Computed values

| formula | case | functional | remark | result |
|---|---|---|---|---|
| substitutional N at the O site in a-InGaZnO with In:Ga:Zn = 3:1:1 | oxygen site, original nearest neighbors: Zn 1.92 Å, In 2.06 Å, In 2.08 Å | HSE06 | a learned potential made the glass; not checked against measurements, and a related check on crystals missed; a single hole may be bound too weakly; one site in one model; includes a lasting rearrangement of the glass | effective U of the defect -0.29 eV |
| near-interface interstitial O atom in the Al2SiO5-on-GaN(0001) stack | 4.6 Å on the Al2SiO5 side of interface 2 (N-face GaN(000-1)/a-Al2SiO5), bonded to 2 Al + 1 O at charge 0 and to 2 Al at charge -2 | HISS | one site in one model; includes a wider rearrangement of the stack; the defect moves or rebonds away from this site; its depth differs with its charge; the same calculation in HSE06 missed its lab check | U_eff = E(q+1) + E(q−1) − 2E(q) at q = -1 -0.53 eV |
| near-interface H interstitial in Si2N2O/Si(001) | distance to interface 2 = 0.4 Å, in a-Si2N2O, CN(N) = 1 at q = +1, CN(N) = 1 at q = -1 | HSE06 | one site in one model; the H stays a proton, with its electrons on the stack's own atoms; this method missed its lab check | U_eff = E(q+1) + E(q−1) − 2E(q) at q = 0 -0.93 eV |
| interstitial O in amorphous In-Ga-Zn oxide (In:Ga:Zn = 1:3:6) | at a site where it rests at charge 0 as a peroxide ion, with O bonded to Zn at 1.92 Å, Zn at 1.95 Å, Zn at 2.24 Å, and O bonded to Zn at 1.98 Å, Zn at 2.10 Å | HSE06 | a learned potential made the glass; not checked against measurements, and a related check on crystals missed; a single hole may be bound too weakly; one site in one model; includes a lasting rearrangement of the glass | effective U of the defect 0.15 eV |
| single Si vacancy in the near-interface region of HfO2 on (001)-oriented Si | 1.6 Å into the Si from interface 2, the lower (001) face of Si against HfO2, at a site bonded to 4 Si | HISS | one site in one model; a nearby site is lower; a lower state of another sort isn't counted; the defect moves or rebonds away from this site; includes a wider rearrangement of the stack; not converged with the cell's size; the same calculation in HSE06 missed its lab check | U_eff = E(q+1) + E(q−1) − 2E(q) at q = +1 1.42 eV |
| interstitial O near the interface of SiO2 on Si3N4 | 1.4 Å into the amorphous Si3N4 from interface 2, bonded to 2 Si at charge +2, bonded to 2 Si at charge -2 | HISS | one site in one model; its depth differs with its charge; the same calculation in HSE06 missed its lab check | U_eff = E(q+1) + E(q−1) − 2E(q) at q = -1 -1.84 eV |
| interstitial O near the interface of amorphous HfO2 on monolayer WS2 | 3.7 Å into the amorphous HfO2 from interface 2, bonded to 2 Hf at charge 0, bonded to 4 Hf at charge -2 | HISS | one site in one model; includes a wider rearrangement of the stack; the defect moves or rebonds away from this site; its depth differs with its charge; the same calculation in HSE06 missed its lab check | U_eff = E(q+1) + E(q−1) − 2E(q) at q = -1 -1.42 eV |
| an O vacancy near the interface of Al2O3 on Al0.25Ga0.75N(0001) | 3.1 Å into the amorphous Al2O3 from interface 1, the Ga face, (0001), of Al0.25Ga0.75N against Al2O3, at a site bonded to 3 Al | HISS | one site in one model; not converged with the cell's size; a lower structure may be missing; the same calculation in HSE06 missed its lab check | U_eff = E(q+1) + E(q−1) − 2E(q) at q = +1 -0.60 eV |
| near-interface V_Ge in a SiO2/Si0.5Ge0.5(001) stack (Si0.5Ge0.5 strained to the Si lattice) | at a depth of 4.9 Å in the Si0.5Ge0.5 from interface 2, with 2 Ge + 2 Si as nearest neighbors | HSE06 | one site in one model; a nearby site is lower; a lower state of another sort isn't counted; the defect moves or rebonds away from this site; not converged with the cell's size; this method missed its lab check | U_eff = E(q+1) + E(q−1) − 2E(q) at q = -1 0.32 eV; U_eff = E(q+1) + E(q−1) − 2E(q) at q = -2 0.79 eV |
| interstitial oxygen near the interface between amorphous HfO2 and the underlying amorphous Al2O3 | 0.9 Å into the amorphous HfO2 from interface 1, bonded to 1 Hf + 1 O at charge +2, bonded to 2 Al + 1 Hf at charge -2 | HSE06 | one site in one model; includes a wider rearrangement of the stack; not converged with the cell's size; its depth differs with its charge; this method missed its lab check | U_eff = E(q+1) + E(q−1) − 2E(q) at q = 0 0.40 eV; U_eff = E(q+1) + E(q−1) − 2E(q) at q = -1 -0.80 eV |
| a-In2O3:O_i | site hosting a peroxo group at defect charge 0, one O bound to two In (2.16, 2.22 Å) and the other to three In (2.11, 2.33, 2.53 Å) | DD-PBE0 | a learned potential made the glass; not checked against measurements, and a related check on crystals missed; a single hole may be bound too weakly; one site in one model | effective U of the defect -0.61 eV |
| interstitial oxygen near the interface between amorphous ZrO2 and the underlying amorphous SiO2 | on the a-ZrO2 side, 0.6 Å from interface 1, bonds: 2 O at charge +2, 2 Si and 1 Zr at charge -2 | HISS | one site in one model; the defect moves or rebonds away from this site; its depth differs with its charge; the same calculation in HSE06 missed its lab check | U_eff = E(q+1) + E(q−1) − 2E(q) at q = +1 1.71 eV |
| interstitial H near the interface of pseudomorphic Si on Si0.75Ge0.25(001) | 2.7 Å deep in Si0.75Ge0.25 from interface 1, bonded to 2 Si in the +1 charge state and to 1 Si in the -1 state | HISS | one site in one model; the same calculation in HSE06 missed its lab check | U_eff = E(q+1) + E(q−1) − 2E(q) at q = 0 -0.26 eV |
| a Ge vacancy near the interface of GeO2 on Ge(001) | 2.1 Å into the Ge from interface 1, at a site bonded to 4 Ge | HSE06 | one site in one model; the defect moves or rebonds away from this site; includes a wider rearrangement of the stack; not converged with the cell's size; this method missed its lab check | U_eff = E(q+1) + E(q−1) − 2E(q) at q = -1 0.19 eV; U_eff = E(q+1) + E(q−1) − 2E(q) at q = -2 1.15 eV |
| interstitial C near the interface of nitrided SiO2 on the polar faces of 4H-SiC | 0.6 Å into the amorphous SiO2 from interface 2, the C face, (000-1), of 4H-SiC against nitrided SiO2, bonded to 1 C + 3 Si at charge +2, bonded to 1 C + 2 Si at charge -4 | HISS | one site in one model; includes a wider rearrangement of the stack; its rebonding leaves an atom further out short of a bond; the defect moves or rebonds away from this site; not converged with the cell's size; the same calculation in HSE06 missed its lab check | U_eff = E(q+1) + E(q−1) − 2E(q) at q = -2 -0.36 eV; U_eff = E(q+1) + E(q−1) − 2E(q) at q = -3 1.06 eV |
| a Si vacancy near the interface of SiO2 on Si(111) | 8.0 Å into the Si from interface 1, at a site bonded to 4 Si | HSE06 | one site in one model; this method missed its lab check | U_eff = E(q+1) + E(q−1) − 2E(q) at q = +1 0.16 eV |